Relaxed structures from a DFT study of an O vacancy near the interface of Al2O3 on In-terminated InP(001)

They can include metastable forms and reference structures, such as a clean host or a free molecule. Learned potentials proposed many of the starting structures, and made any amorphous part.

A periodic cell (Al116H4In112O195P96), relaxed in HSE06:
523
Lattice="11.8136 11.8136 0 -11.8136 11.8136 0 0.3338 0.4991 31.6408" pbc="T T T"
In -5.394 5.713 0.005
In -5.385 17.504 0.024
In -2.845 3.062 0.146
O -3.935 10.827 0.108
O 7.826 10.773 0.082
In -11.317 11.941 0.071
In 0.511 11.955 0.074
In -0.247 18.068 0.117
In 2.732 3.313 0.23
In -0.34 6.318 0.171
In -2.825 14.882 0.167
In 2.76 15.122 0.247
In -5.743 11.837 0.435
In 6.063 11.835 0.422
In 8.91 9.167 0.809
In -2.9 9.226 0.913
In -8.889 9.09 0.982
In 2.927 9.095 0.979
P 4.506 4.731 1.567
P 4.522 16.556 1.572
P -1.536 4.65 1.695
P -4.398 13.583 1.706
P 7.415 13.571 1.696
P -1.502 16.468 1.69
P 1.53 1.705 1.819
P 1.355 7.421 1.841
P -4.505 7.479 1.772
P 7.317 7.461 1.767
P 10.608 10.726 1.815
P 1.542 13.523 1.828
P 1.367 19.22 1.841
P -1.179 10.77 1.867
P -7.272 10.63 2.039
P 4.545 10.628 2.04
In 5.905 15.069 3.147
In -0.001 3.195 3.18
In 3.055 6.072 3.215
In -2.849 12.117 3.211
In 8.967 12.088 3.181
In 0.005 15.009 3.189
In -5.917 15.074 3.151
In -2.951 17.898 3.245
In 3.063 17.89 3.223
In -2.972 6.089 3.256
In 0.043 9.11 3.32
In 0.032 20.913 3.294
In -5.843 8.987 3.365
In 5.981 8.978 3.352
In -8.847 12.14 3.379
In 2.975 12.136 3.385
P -1.455 1.758 4.73
P -4.433 4.634 4.74
P 1.534 4.622 4.683
P -1.459 7.581 4.717
P -4.32 10.568 4.687
P 7.496 10.561 4.679
P -7.285 13.587 4.745
P 4.535 13.588 4.746
P 1.543 16.435 4.688
P -4.427 16.452 4.733
P -1.453 19.393 4.715
P -7.391 7.583 4.787
P 4.422 7.581 4.774
P -10.276 10.553 4.777
P 1.549 10.559 4.796
P -1.446 13.586 4.752
In 0.025 0.248 6.184
In -2.93 3.191 6.218
In 2.997 3.191 6.213
In -5.87 6.122 6.228
In 0.067 6.123 6.165
In 5.945 6.123 6.219
In -2.893 9.089 6.202
In 8.923 9.085 6.197
In -5.822 12.039 6.172
In 5.998 12.034 6.167
In 0.028 12.065 6.196
In -2.933 15.017 6.227
In 3.003 15.004 6.216
In 0.071 17.937 6.165
In -8.82 9.1 6.262
In 3.005 9.094 6.265
P 1.519 1.706 7.675
P -1.423 4.668 7.668
P 4.466 4.659 7.698
P -4.386 7.625 7.678
P 1.51 7.602 7.691
P 7.426 7.624 7.674
P -7.312 10.586 7.682
P -1.429 10.571 7.679
P 4.509 10.585 7.683
P 10.384 10.57 7.675
P -4.382 13.512 7.697
P 1.525 13.522 7.682
P 7.433 13.508 7.695
P -1.421 16.488 7.673
P 4.467 16.472 7.705
P 1.51 19.417 7.693
In 0.044 3.186 9.15
In -2.893 6.152 9.142
In -2.894 17.97 9.143
In 2.997 6.137 9.162
In -5.857 9.097 9.163
In 0.036 9.091 9.154
In 5.96 9.095 9.164
In -2.898 12.04 9.166
In 3.006 12.048 9.153
In 8.917 12.038 9.164
In -8.812 12.051 9.151
In -5.861 14.999 9.16
In 0.045 15.002 9.152
In 5.956 14.996 9.161
In 2.996 17.952 9.165
In 0.034 20.906 9.154
P -1.416 1.702 10.64
P -4.371 4.679 10.62
P 1.503 4.681 10.633
P -1.423 7.611 10.645
P 4.49 7.597 10.635
P -4.376 10.563 10.642
P 1.507 10.578 10.625
P 7.44 10.563 10.643
P -7.345 13.533 10.634
P -1.416 13.517 10.64
P 4.472 13.532 10.636
P -4.373 16.494 10.619
P 1.503 16.497 10.636
P -1.424 19.427 10.646
P 4.489 19.412 10.637
P 1.504 22.393 10.625
In -2.883 3.212 12.085
In 2.983 3.207 12.086
In 0.045 6.142 12.145
In 5.984 6.144 12.132
In -2.909 9.075 12.112
In 2.966 9.062 12.057
In 8.905 9.076 12.115
In 0.044 12.04 12.144
In 11.856 12.04 12.146
In -5.837 12.076 12.093
In 5.98 12.075 12.095
In -2.885 15.027 12.084
In 2.984 15.02 12.086
In 0.044 17.958 12.146
In 5.985 17.957 12.131
In 2.964 20.878 12.057
P -7.356 10.547 13.469
P 4.461 10.545 13.47
P 1.498 1.776 13.586
P -1.42 4.647 13.623
P 4.479 4.652 13.574
P -4.325 7.584 13.637
P 1.516 7.639 13.62
P 7.489 7.584 13.638
P -1.467 10.552 13.606
P 10.346 10.554 13.609
P -4.359 13.579 13.557
P 1.499 13.588 13.584
P 7.457 13.578 13.559
P -1.421 16.462 13.622
P 4.481 16.466 13.573
P 1.514 19.455 13.62
In -8.785 12.059 14.91
In 3.03 12.058 14.908
In 2.999 6.114 15.04
In -5.835 9.168 14.956
In 5.98 9.168 14.959
In -2.91 12.102 15.05
In 2.999 17.928 15.036
In -0.047 9.039 15.108
In 8.905 12.103 15.056
In -5.874 14.99 15.063
In 5.941 14.99 15.062
In -0.047 20.854 15.111
In 0.024 3.197 15.162
In -2.861 6.078 15.163
In 0.024 15.01 15.158
In -2.862 17.892 15.164
P 4.601 7.584 16.434
P 1.404 10.746 16.374
P -7.175 13.286 16.449
P 4.641 13.284 16.447
P 4.598 19.4 16.431
P 1.401 22.562 16.377
P -4.549 10.77 16.457
P 7.267 10.767 16.462
P 1.559 4.696 16.589
P -1.424 13.467 16.631
P 10.392 13.467 16.637
P -4.393 16.395 16.63
P 7.422 16.393 16.628
P 1.56 16.508 16.584
P -1.323 7.456 16.726
P -1.324 19.269 16.727
In 2.953 9.109 17.441
In 2.951 20.924 17.441
In -3.016 9.113 17.524
In 8.8 9.112 17.535
In -8.777 14.743 17.657
In 3.038 14.741 17.652
In -5.508 6.432 17.958
In 6.308 6.433 17.965
In -2.998 14.787 18.15
In 0.301 0.451 18.172
In 0.299 12.263 18.161
In 8.816 14.787 18.153
O 1.481 7.945 18.364
O 1.479 19.759 18.363
In 0.47 6.16 18.46
In -5.781 12.154 18.46
In 6.034 12.152 18.461
In 0.47 17.973 18.451
O -4.535 8.106 18.588
O 7.283 8.104 18.599
O 1.489 2.033 18.779
O 1.486 13.847 18.77
O -4.064 13.21 19.144
O 7.753 13.208 19.147
O -7.406 15.121 19.163
O 4.41 15.117 19.157
H -2.236 4.034 19.284
O -9.133 10.123 19.304
O 2.685 10.12 19.304
O -3.198 10.218 19.345
H -2.232 15.844 19.28
O 8.616 10.217 19.355
O 3.34 5.974 19.682
O 3.337 17.782 19.672
Al 1.307 8.99 19.751
O -6.186 10.249 19.808
O 5.629 10.247 19.814
O -7.509 12.483 19.758
O 4.305 12.479 19.756
Al 1.303 20.804 19.751
O 0.662 4.589 19.909
Al -4.688 9.284 19.913
Al 7.127 9.284 19.923
O 0.657 16.403 19.901
Al 4.558 4.809 20.009
O -0.391 9.344 20.014
Al 4.558 16.619 20.003
O -5.782 17.629 19.962
O 6.03 17.626 19.954
O -0.398 21.159 20.012
O -0.317 11.79 20.073
O 11.5 11.791 20.085
Al 1.091 2.914 20.242
Al 1.087 14.727 20.233
Al -1.734 10.642 20.323
Al 10.081 10.646 20.331
Al -7.85 10.833 20.322
Al 3.965 10.83 20.325
O -0.123 6.932 20.622
O -0.12 18.751 20.621
Al -7.465 14.034 20.749
Al 4.347 14.03 20.744
O -0.434 2.46 21.01
Al -3.886 13.224 20.957
Al 7.929 13.222 20.961
O -0.434 14.27 21.006
O 2.236 8.311 21.106
O -5.596 13.985 21.126
O 6.217 13.98 21.126
Al 3.039 18.598 21.144
O 2.241 20.127 21.102
O 2.561 2.92 21.234
Al 3.042 6.787 21.157
O 2.56 14.733 21.221
O -2.322 12.25 21.331
O 9.493 12.251 21.339
Al 0.394 5.485 21.396
O -4.693 8.216 21.375
O 7.124 8.217 21.388
Al 0.392 17.299 21.388
Al -5.655 6.697 21.527
Al 6.16 6.699 21.536
Al -0.874 8.326 21.502
Al -0.874 20.142 21.502
O -2.281 9.522 21.593
O -7.099 15.815 21.594
O 4.712 15.812 21.589
O -2.278 21.345 21.608
O -3.316 14.861 21.694
O 8.497 14.861 21.697
Al -0.475 12.597 21.786
Al 11.337 12.604 21.799
O -8.664 10.64 21.984
O 3.149 10.635 21.985
Al -1.592 3.244 22.136
O 2.059 5.63 22.138
O 4.5 6.89 22.143
O 7.269 11.948 22.145
O -4.544 11.953 22.143
Al -1.591 15.054 22.133
Al -5.154 15.474 22.127
Al 6.658 15.472 22.125
O 2.058 17.444 22.129
O 4.497 18.699 22.13
O -7.57 12.97 22.345
O 4.239 12.967 22.341
O -0.938 4.877 22.405
O -0.94 16.689 22.394
O 1.203 12.705 22.544
O 6.875 17.239 22.545
Al 3.02 4.064 22.598
O -1.986 7.374 22.635
Al 2.125 9.242 22.628
O -10.61 12.706 22.552
Al 3.016 15.874 22.585
O -4.934 17.24 22.552
O -1.986 19.189 22.634
Al 2.132 21.059 22.623
Al -3.379 8.553 22.672
Al 8.437 8.555 22.685
O 0.308 9.035 22.689
O 0.315 20.853 22.682
Al -5.896 12.875 22.815
Al 5.913 12.872 22.811
Al -2.896 11.512 23.007
Al 8.916 11.505 23.013
Al -8.994 12.126 22.996
Al 2.815 12.12 22.994
O -1.001 11.445 23.19
O 10.813 11.447 23.204
O -0.885 2.286 23.45
O -0.884 14.106 23.452
O -5.352 14.475 23.572
O 6.455 14.473 23.57
Al -1.616 17.82 23.647
Al -1.62 6.012 23.656
O 1.567 3.711 23.773
O 2.852 8.089 23.787
O -3.308 9.97 23.846
O 1.568 15.52 23.758
O 2.866 19.912 23.782
O 4.102 4.739 23.877
O 8.505 9.966 23.864
O 4.09 16.551 23.872
Al 0.985 2.027 23.957
Al 3.78 6.551 23.98
O -4.246 7.698 24.021
Al -0.08 10.21 23.978
Al 0.98 13.837 23.952
Al 3.78 18.365 23.963
O -4.239 19.507 24.037
Al -0.073 22.022 23.974
Al -4.645 6.009 24.243
O 1.751 10.317 24.231
O -3.032 12.913 24.161
O 8.777 12.911 24.161
O 1.756 22.127 24.236
Al -4.627 17.816 24.25
O -2.932 16.995 24.448
O -2.943 5.19 24.451
O -9.069 13.028 24.546
O 2.741 13.025 24.542
O -0.147 6.345 24.605
O -5.709 12.238 24.589
O 6.098 12.236 24.585
O -0.139 18.159 24.583
Al -4.533 13.54 24.798
Al 7.275 13.538 24.796
O 5.274 18.65 24.849
Al 1.135 5.092 24.875
O 5.271 6.833 24.877
Al 1.141 16.904 24.857
Al -1.581 13.461 25.115
Al 10.23 13.456 25.113
Al 2.365 8.96 25.249
Al 2.376 20.77 25.247
Al 8.143 8.943 25.302
Al -3.674 8.956 25.283
O 0.203 1.436 25.421
O 2.57 5.941 25.393
O -0.856 9.566 25.419
O 0.201 13.227 25.411
Al -6.828 16.379 25.398
Al 4.974 16.361 25.387
O -5.084 16.57 25.424
O 6.716 16.568 25.413
O 2.56 17.777 25.382
O -0.842 21.364 25.41
O -5.491 9.567 25.585
O 6.328 9.567 25.61
O -2.408 7.588 25.757
O -2.389 19.381 25.773
Al -3.364 4.131 25.905
Al -0.49 7.763 25.877
Al -3.352 15.94 25.909
Al -0.485 19.563 25.864
O -1.662 3.325 25.986
Al -6.44 8.16 26.038
O -1.653 15.14 25.989
Al 5.379 8.158 26.069
Al -5.771 11.244 26.065
Al 6.037 11.247 26.062
Al -8.165 13.214 26.065
Al 3.637 13.21 26.063
O -7.254 14.786 26.136
O 4.552 14.777 26.132
O -4.037 14.305 26.242
O 7.773 14.306 26.238
O 1.209 8.311 26.38
O 3.697 8.751 26.361
O 0.999 16.092 26.434
O 1.218 20.107 26.382
O 3.697 20.547 26.374
O 0.994 4.286 26.462
O -2.127 12.285 26.504
O 9.689 12.278 26.5
O -7.28 11.825 26.746
O 4.529 11.827 26.749
O -3.267 9.723 26.891
O 8.575 9.708 26.901
Al -1.586 10.524 26.891
Al 10.245 10.515 26.88
Al 0.714 0.988 27.003
O 4.464 5.33 27.024
Al 0.702 12.804 27.004
O 4.447 17.142 27.002
Al -0.447 3.595 27.248
Al 2.581 5.089 27.15
O -0.754 6.546 27.211
Al -2.518 6.648 27.241
Al 2.549 16.959 27.166
O -0.69 18.343 27.199
O 0.222 22.997 27.229
O -5.328 7.449 27.259
O 6.54 7.458 27.267
O 0.207 11.188 27.252
O -9.459 13.258 27.312
O 2.345 13.264 27.311
Al -0.44 15.44 27.256
Al -2.453 18.429 27.254
O -3.213 5.057 27.441
O -4.913 12.081 27.421
O 6.89 12.091 27.413
O -3.183 16.855 27.449
Al -3.427 13.106 27.599
Al 8.383 13.104 27.597
Al 2.54 19.89 27.737
Al 2.57 8.093 27.75
Al -7.035 15.461 27.895
Al 4.75 15.469 27.882
O -0.315 1.999 28.053
O 1.901 6.432 28.119
O -0.31 13.835 28.051
Al -4.207 8.866 28.247
Al 5.529 6.326 28.275
Al 7.688 8.829 28.271
Al 5.497 18.12 28.264
O 3.04 3.797 28.372
O -1.035 9.443 28.429
O 3.022 15.643 28.379
O -0.996 21.238 28.395
O 4.141 7.569 28.534
Al -6.46 12.176 28.538
Al 5.347 12.207 28.532
Al 0.456 17.982 28.486
Al 0.245 6.139 28.567
O -5.795 9.652 28.614
O -6.958 13.894 28.63
O 4.83 13.911 28.629
O -5.679 16.439 28.638
O 6.113 16.433 28.63
O 4.031 19.284 28.578
O -3.015 7.484 28.654
O 6.158 9.67 28.709
O 8.529 14.501 28.75
O -2.943 19.26 28.67
O -0.17 4.436 28.825
O 1.969 9.536 28.85
Al 0.377 10.384 28.782
O -3.28 14.494 28.759
O -0.12 16.29 28.817
O 1.988 21.36 28.83
Al 0.396 22.195 28.76
Al -8.778 13.745 28.943
Al 3.021 13.748 28.941
Al -3.955 16.069 28.919
Al 7.84 16.071 28.907
O 9.166 12.133 29.049
O -2.62 12.143 29.053
O -8.149 11.957 29.339
O 3.657 11.956 29.329
Al 10.622 13.036 29.42
Al -1.176 13.065 29.424
Al -6.714 8.523 29.552
Al 5.172 8.55 29.583
Al -1.742 20.183 29.65
Al -1.843 8.412 29.669
O -3.384 9.554 29.741
O -0.37 7.116 29.816
O 8.538 9.529 29.764
O -0.18 18.969 29.755
O -5.771 7.068 29.931
O -0.042 11.735 29.907
O -0.048 23.527 29.894
O 6.074 7.064 29.955
Al -8.81 10.512 29.96
Al 3.003 10.509 29.958
Al -3.791 11.22 29.993
Al 7.982 11.172 29.957
O -5.394 12.025 30.026
O 6.41 12.056 30.012
O 1.706 2.149 30.142
Al 0.538 3.49 30.178
O 1.713 13.979 30.151
Al 0.559 15.334 30.167
O -3.738 4.829 30.621
O -3.725 16.632 30.635
O -0.942 2.491 30.724
O -7.682 9.363 30.703
O 4.148 9.377 30.702
O -0.924 14.336 30.721
H -7.569 14.844 30.854
H 4.265 14.836 30.867
O 1.256 4.728 31.205
O 1.292 16.561 31.206
O -1.479 8.451 31.42
O -9.715 10.841 31.422
O 2.101 10.845 31.421
O -1.438 20.154 31.407
